Computed values

With SCAN, we obtain for Cs2Ag2TiTe4 (space group P4_2/mcm, no. 132) (remark: doubtful: it includes the strain energy of another functional's geometry) a ΔE_f of -0.84 eV/atom.